In3BN4 (Pm) | hybrid DFT (HSE06) | calculated lowest direct band-gap energy E_dir: 0.988 eV
W2SSe2Te (Cm), strained +3.6% in shear between [001] and [010] | HSE06@PBE | calculated lowest direct band-gap energy E_dir: 1.641 eV
GeSi2O6 (C2), at the lattice parameters of TiSi2O6 | r²SCANh | calculated lowest direct band-gap energy E_dir: 6.253 eV
Mg3Zn5O8 (Pm), +2% uniaxial strain along [001] | PBE+D3 | calculated lowest direct band-gap energy E_dir: 1.615 eV
NaMgAs (P4/nmm), at a pressure of 2 GPa | HSE06@PBE | calculated lowest direct band-gap energy E_dir: 1.978 eV
Ba2TiSnO6 (P4/mmm), -2.4% uniaxial strain along [001] | SCAN | calculated lowest direct band-gap energy E_dir: 3.334 eV
niobia (Nb2O5) (Pmmn) | hybrid DFT (HSE06) | calculated lowest direct band-gap energy E_dir: 4.400 eV [experiment: Nb2O5 (orthorhombic, Pbam): band gap = 3.5 eV]
HfSn2S6 (C2/m), at 6 GPa | HSE06@PBE | calculated lowest direct band-gap energy E_dir: 1.435 eV